| Crystal | Symmetry | System | Theory | Remark | Result |
|---|---|---|---|---|---|
| AlGa3InP5 | R3m | - | SevenNet-l3i5 (machine-learned potential) | - | shear modulus (Hill average) 36.74 GPa; Young's modulus (Hill average) 93.34 GPa; elastic constant C11 120.2 GPa; elastic constant C12 41.86 GPa; elastic constant C13 36.34 GPa; elastic constant C33 140.4 GPa |
| HgS2Te2Zn3 | P3m1 | - | DFT (PBEsol) | - | volume 24.9 Å³ per atom |
| Ag2Fe2SeTe3 | C2 | - | DFT (PBEsol) | not the ground state | density of states within about 0.2 eV of the Fermi level 1.207 states/eV per atom; spin polarisation near the Fermi level -44.70 %; largest spin moment on one atom 2.455 μB |
| HgPbS2 | P-4m2 | under an applied pressure of 0.5 GPa | PBE0+SOC | - | volume 30.0 Å³ per atom |
| CdInSr | C2/m | - | r2SCAN meta-GGA | - | density of states within about 0.2 eV of the Fermi level 0.424 states/eV per atom; Drude plasma energy (mean over directions) 3.596 eV; resistivity times mean free path, ρλ (mean over directions) 24.03 10⁻¹⁶ Ω m² |
| Cs2F5KOZr | I4mm | - | SevenNet-l3i5 (machine-learned potential) | - | volume 21.3 Å³ per atom |
| AlNbO4 | I-4m2 | - | DFT (PBEsol) | - | hole mass (harmonic mean over directions) 2.560 m_e; shear modulus (Hill average) 66.64 GPa; Young's modulus (Hill average) 178.5 GPa; elastic constant C11 364.0 GPa; elastic constant C12 120.0 GPa |
| GaSc2BP4 | Pm | - | r2SCAN meta-GGA | without LO-TO splitting | highest zone-center phonon 623 cm⁻¹ |